## a-Se0.69S0.24Ge0.07
r2SCAN with HSE06's shift results
remark: a learned potential made the glass
index of refraction at 1550 nm: 2.428

## a-Te0.35S0.31Se0.22Sb0.12
r2SCAN+rVV10 results
remark: a learned potential made the glass
density: 4.630 g/cm3
Young's modulus: 16.3 GPa
mean bond length ⟨d⟩: 2.550 Å
energy of formation ΔE_f: 0.0350 eV atom⁻¹

## a-Ta0.58Al0.26Y0.16O2.08
r2SCAN results
remark: a learned potential made the glass
static dielectric constant: 14.2

## amorphous Zr61Ta26La13 oxide
r2SCAN results
remark: a learned potential made the glass
static dielectric constant: 23.1